DFT results

Compound	Symmetry	Functional	Result
BaSrSn2	Cmcm	DFT (r2SCAN)	atomic volume 37 Å³ per atom
PbZnCa	P63/mmc, hexagonal	DFT (r2SCAN)	ρλ along the worst axis 361 ×10⁻¹⁶ Ω m²
Ni13Tb3B2	P6/mmm, hexagonal	DFT (r2SCAN)	number of 5d electrons per terbium atom in filled states 2.3; E_F-referenced center of mass of the occupied Tb 5d partial DOS -2.96 eV; number of 3d electrons per nickel atom in filled states 8.8; E_F-referenced center of mass of the occupied Ni 3d partial DOS -2.08 eV; number of 2p electrons per boron atom in filled states 2.7; E_F-referenced center of mass of the occupied B 2p partial DOS -4.47 eV
YNi3Be2	P6/mmm	DFT (r2SCAN)	absorption cross section per particle volume (C_abs/V) for a small sphere immersed in water, 400 to 700 nm 23 μm²/μm³; absorption cross section per particle volume (C_abs/V) for a small sphere immersed in water, 700 to 1350 nm 3.6 μm²/μm³
NbTiCP	P63mc, hexagonal	DFT (r2SCAN)	E_F-referenced center of mass of the occupied P 3p partial DOS -3.74 eV
Ba8RhPt2Sn	Cmmm	DFT (r2SCAN)	average Bader volume per Ba atom 41.7 Å³; average Bader volume per Rh atom 45.1 Å³; average Bader volume per Pt atom 51.0 Å³; average Bader volume per Sn atom 75.0 Å³
FeCrNb2	P4/mmm, tetragonal	DFT (r2SCAN)	ρλ along the worst axis 9.32 ×10⁻¹⁶ Ω m²; transport spin polarisation -4 %
ZnFe8Nb3	R3m, rhombohedral	DFT (r2SCAN)	N_4d(E_F) of Nb in states/(eV·Nb atom) 1.23; N_3d(E_F) of Fe in states/(eV·Fe atom) 0.63; N_3d(E_F) of Zn in states/(eV·Zn atom) 0.015
AlRh3Ti2	P-3m1, trigonal	DFT (r2SCAN)	L* value 73; a* coordinate in CIELAB color space 2; CIELAB b* 0.00; C* value in CIELAB color space 2
Pd3ScSr2As4	P-4m2, tetragonal	DFT (r2SCAN)	DOS at the Fermi level 0.38 per eV per atom
Fe2CoTlBr8	P1, triclinic	r2SCAN+U+rVV10	electron effective mass m_e* at 5° to [1−10] 3.3 m₀; electron effective mass m_e* at 6° to [110] 11 m₀
CaSr2As2	P-3m1, trigonal	r2SCAN+rVV10	band-gap shift per unit pressure -69.0 meV/GPa; calculated volumetric deformation potential of the energy gap 2.77 eV; calculated volume deformation potential of the minimum direct band gap -1.57 eV; K 40.1 GPa
Ag2MgSnTe4	I-4	r2SCAN+rVV10	elastic modulus c11 52.6 GPa; elastic modulus c12 37.5 GPa; elastic modulus c13 37.7 GPa; elastic modulus c33 52.0 GPa; elastic modulus c44 17.7 GPa; elastic modulus c66 18.1 GPa
RuV3Nb2	R-3m, rhombohedral	DFT (r2SCAN)	nearest-neighbour bond length d(V–Ru) 2.51 Å; nearest-neighbour bond length d(Nb–V) 2.93 Å
Sr2Ni	Pnma	r2SCAN+rVV10	formation energy per atom 0.0 eV atom⁻¹
Rh4InSb3	Pm	DFT (r2SCAN)	elastic modulus c44 60.4 GPa; elastic modulus c55 90.7 GPa; elastic modulus c66 94.7 GPa; elastic modulus c15 -2.9 GPa; elastic modulus c25 0.8 GPa; elastic modulus c35 3.1 GPa